Calculated properties

V2N (divanadium nitride) in P-31m, trigonal, vacancy-mediated migration of In, on V's site, paired with a vacancy of V by RPBE on r2SCAN geometries (remark: not checked against measurements; the host rearranges differently round the pair and the lone vacancy) -> impurity–vacancy binding energy (positive if attractive) 0.85 eV
ZrSiO4 in I41/amd, interstitial H, net spin 1 μB at charge 0 and 0 μB at charge -1, in a metastable form at charge 0 by HSE06 (remark: one charge is never the lowest (negative U); such energies were too low in their lab check) -> Eem^vert (e⁻ capture, initial q = 0) 0.73 eV, vertical photoionisation energy for electron release from charge state -1 5.05 eV, vertical PL energy, valence band hole captured by the defect at q = -1 1.41 eV, vertical excitation energy from the VBM to the defect level, initial charge state 0 5.73 eV
hexagonal La2O3(0001) hydroxylated to 10.0 OH groups/nm², F atom (bonded to La of the surface; accepting 3 H bonds from O) of reacted F2 (split into 2 × F (on La)), coverage 0.83 per nm² by r2SCAN ΔSCF on r2SCAN+rVV10 geometries (remark: not checked against measurements; one of several forms of this termination; the surface is metastable, as it has a lower form; other products may be lower) -> initial-state (IS) contribution to the F 1s core-electron binding energy (CEBE) shift from F bound to another F atom in gaseous F2 -7.18 eV
β-Ga2O3 in C2/m, Fe on Ga's site next to interstitial H, charge 0, spin 2, on the Ga site with 6 O at a mean 2.00 Å, about C1 symmetry, nucleus: O with 1 H at 0.99 Å, 2 Ga at 1.90 to 2.07 Å and 1 Fe at 2.30 Å, 2.3 Å from the atom with the most spin by r2SCAN on HSE06 geometries (remark: in a test radical the isotropic part was over 25% off the all-electron value) -> isotropic ¹⁷O HFCC -11.9 MHz, axial component of the ¹⁷O hyperfine tensor, (A∥ − A_iso)/2 -1.52 MHz
beta-Si3N4 in P63/m, Hf on Si's site next to interstitial O, charge 0 by r2SCAN -> atoms-in-molecules (AIM) charge of one nitrogen atom 3.2 Å from the defect's center -2.31 e, average partial charge from Bader analysis of 2 nitrogen atoms 3.5 Å away from the defect center -2.30 e, atoms-in-molecules (AIM) charge of one nitrogen atom 3.7 Å from the defect's center -2.30 e, atoms-in-molecules (AIM) charge of one silicon atom 3.7 Å from the defect's center 3.09 e, atoms-in-molecules (AIM) charge of one silicon atom 3.8 Å from the defect's center 3.09 e, atoms-in-molecules (AIM) charge of one silicon atom 4.0 Å from the defect's center 3.08 e
rhombohedral dibismuth tritelluride, Ca atom occupying a Bi lattice site (Ca_Bi) by DD-RSH-CAM + a hydrogenic model with r2SCAN's band mass (remark: spin-orbit coupling matters here, and is left out; this method missed its lab check) -> (0/-) CTL above the VBM 0.00 eV, (0/-) CTL below the CBM 0.70 eV
amorphous In-Ga-Zn-O (In:Ga:Zn = 1:4:1), O atom (bonded to 2 Ga and 1 Zn at 1.81 to 1.96 Å), defect-free, quenched sample 3 by LAK on r2SCAN geometries (remark: such values missed their lab check; a learned potential made the glass) -> ¹⁷O NMR quadrupolar coupling parameter C_Q 4.56 MHz
InGaZnO4 (R3m) with La on 11.1% of the Zn sites (1.4×10²¹ cm⁻³), crystal with Ga and Zn in separate layers, periodic array of neutral dopants, at the undoped r2SCAN lattice, no spin-orbit coupling by LAK on r2SCAN geometries (remark: not checked against measurements) -> scattering potential of the dopant for conduction electrons (product of cell volume and r.m.s. matrix element, wave vector change 0.73 Å⁻¹, 1.51 eV from the band edge) 10 eV Å³
combined HF and H3O⁺ cleavage of the Si-O bond of Si(CH2CH2CF3)(CH3)2-OSiH3, a cluster model of a silylated oxide or low-k film, in water, 3 further explicit waters, etchant at 1 mol/L, its parts already together, direct path with no adduct by r2SCAN-D4/SMD//B3LYP-D4 (remark: this method missed its lab check) -> activation free energy at 25 °C (largest rise from the reactants or any earlier minimum) 87.7 kJ/mol, log10 k (Eyring, per bond, k in s⁻¹, 25 °C, 1 M preassociated etchant) -2.6
the reaction Al(CH3CH(CH2)CH3)2(Cp)* → Al(CH3CH(CH2)CH3)2* + (Cp)* on Al-terminated RuAl(100) by optB88-vdW//rev-vdW-DF2 (remark: the same calculation in rev-vdW-DF2 missed its lab check; an adsorbate's ring lies on the surface, and has nearly left its metal; no saddle, and the path may rise further) -> ΔE_max of the proposed path vs. adsorbed reactant 0.08 eV
initially adsorbate-free 4H-SiC(11-20) bearing 11.2 adsorbed HF per nm², 1.07 nm² cell by r2SCAN+rVV10 (remark: a rebuilt layer, which a real surface needn't reach; from a provisional projection) -> ICOHP_avg,before of retained C–Si back bonds for surface C that ends up bonded to 1 added H -8.21 eV, post-modification mean ICOHP of surviving back bonds to Si at surface C bonded to 1 added H -7.45 eV
amorphous indium zinc oxide with an atomic In:Zn ratio of 1:3, Zn atom (neighbours O at 1.87, 1.92, 2.03 and 2.48 Å; nearest metal In at 2.77 Å; 2.54 Å from the defect) at an O vacancy (charge +2; the missing O was bonded to 4 Zn; nearest metals Zn at 2.2 Å, Zn at 2.4 Å, Zn at 2.5 Å, Zn at 2.8 Å and Zn at 3.5 Å) by r2SCAN (remark: not checked against measurements; a learned potential made the glass; without the cell's charged background, about 0.2 eV higher per unit of positive charge; with the core hole its sign may differ) -> initial-state chemical shift of the Zn 1s binding energy from its mean in the defect-free film 0.97 eV, initial-state Zn 1s core-level binding energy shift relative to the same atom in the defect-free structure 0.99 eV
Bi at the Σ3 (110) twist grain boundary in bcc Mo, one solute atom per 0.84 nm² by PBEsol (remark: the same calculation in r2SCAN missed its lab check) -> solute binding energy at the most stable site relative to a substitutional site in bulk Mo, negative if bound -0.29 eV
the aqueous oxidation of the Si-Si bond of SiF3-SiF3 (a cluster model of silicon) by peracetic acid, 3 further explicit waters, etchant at 1 mol/L, multistep oxidation by ωB97M-V/SMD//B3LYP-D4 (remark: this method missed its lab check; no saddle was found, so a constrained structure stands in for it) -> free energy of the fourth transition state (Si–O bond breaking with hydrogen transfer) with respect to the isolated reactants at 25 °C -4.5 kJ/mol
wurtzite aluminium nitride in P63mc, hexagonal, defect pair of an Y atom occupying an Al lattice site and a Li atom occupying an Al lattice site (Y_Al–Li_Al), charge -2, atom: N with 2 Al at 1.78 Å, 1 Li at 2.03 Å and 1 Y at 2.08 Å, 2.0 Å from the defect by r2SCAN ΔSCF (remark: such values missed their lab check) -> N 1s core-level shift (CLS) referenced to the ideal bulk crystal -2.63 eV, N 1s initial-state CLS vs. defect-free bulk -2.39 eV, screening contribution to the N 1s binding-energy shift with respect to the pristine crystal -0.24 eV
gaseous AsCl3, name: arsenic trichloride by G0W0@ωB97X-D3(BJ)//ωB97X-D3(BJ) (remark: not checked against measurements) -> binding energy of the occupied level numbered 7 from the HOMO, degenerate sets counted once 25.5 eV, binding energy of the occupied level numbered 8 from the HOMO, degenerate sets counted once 27.0 eV
Ho-doped tetragonal (P42/nmc) ZrO2 with Ho on 6.25% of cation sites and compensating vacancies on 1.56% of O sites, stress-free, one quasi-random Zr30Ho2O63 cell by r2SCAN+rVV10 (remark: this method missed its lab check) -> energy relative to the polar o-phase (Pca2_1) -2.8 meV per formula unit
OH on Rh(111) precovered with C5HF6O2 (hfac) at 1.3 per nm², 1.57 nm² cell, hfac: hexafluoroacetylacetonate by rev-vdW-DF2 (remark: this method missed its lab check on clean surfaces; the clean surface's cell may differ in width) -> adsorption energy relative to that on the clean surface (positive = destabilized) -0.17 eV
β-ZrF4(100) decorated with a single ZrF4 unit, reaction Zr* + 4 F* + 3 Hacnac(g) → ZrF(acnac)3(g) + 3 HF(g) (acnac = 4-iminopent-2-en-2-olate) at the added Zr atom (originally bonded to 6 F), 1.54 nm² cell by ωB97M-V//r2SCAN+rVV10 (remark: r2SCAN+rVV10 missed its lab check on which materials etch) -> ΔE_overall per atom removed 2.29 eV
Cu(c-CCHCHCHCH)* → Cu* + c-CCHCHCHCH* on Cu(111) by optB88-vdW//rev-vdW-DF2 (remark: this method puts whole depositions too far uphill; an adsorbate's ring lies on the surface, and has nearly left its metal) -> ΔEr (each adsorbed species calculated separately) 0.59 eV
vacant oxygen site near the boundary between amorphous SiO2 and the (010) face of β-phase Ga2O3, 4.3 Å into the amorphous SiO2 from interface 1, at a site bonded to 2 Si by HSE06 (remark: one site in one model; a metastable level; this method missed its lab check) -> (+1/0) charge transition level above the VBM of β-Ga2O3 1.27 eV, transition level below conduction band of β-Ga2O3 (+1/0) 2.92 eV, E(+1/0) − EV, with EV of amorphous SiO2 1.63 eV, Ec − E(+1/0), amorphous SiO2 5.85 eV
fluorinated α-Al2O3(1-102) (terminal F 8.2 per nm², bridging F 8.2 per nm²), Hf atom (in Cl3Hf; bonded to 3 Cl, and to 2 F of the surface) of reacted HfCl4 (split into Cl3Hf (on F) and Cl (on Al)), coverage 0.82 per nm² by r2SCAN+rVV10 (remark: the surface is metastable, as it has a lower form; other products may be lower) -> length of the shortest hafnium–chlorine bond 2.28 angstrom, d_max(Hf–Cl) 2.30 angstrom, d_min(Hf_ads–F_surf) 2.12 angstrom, longest Hf–F bond length to the surface 2.19 angstrom, z coordinate relative to the highest non-hydrogen atom of the slab without adsorbate 1.7 angstrom
unpassivated θ-TaN(0001), Ta-terminated, ordered monolayer of the thiol C10H5F17S (R-SH → RS* + ½ H2, R = 1H,1H,2H,2H-perfluorodecyl), 3.36 molecules per nm², 1 per cell by rev-vdW-DF2 (remark: this kind of calculation missed its lab check; such tilts were far too large) -> θ_tilt of the chains (vs surface normal) 34 °
iridium (100) surface with adsorbed CH, 1.19 nm² cell by rev-vdW-DF2 -> Φ(θ = 0.8 nm⁻²) 5.64 eV, average Bader charge per adsorbate at a coverage of 0.8 nm⁻² -0.41 e, Φ(θ = 3.4 nm⁻²) 5.17 eV, average Bader charge per adsorbate at a coverage of 3.4 nm⁻² -0.42 e, Φ(θ = 5.0 nm⁻²) 4.82 eV, average Bader charge per adsorbate at a coverage of 5.0 nm⁻² -0.42 e